Formula	Functional	Remark	Molar reaction enthalpy at 298 K [kJ mol⁻¹]
gas-phase reaction RuOF4 → RuF4 + O	ωB97M(2)//PBE0-D3(BJ)	not checked against measurements	386.0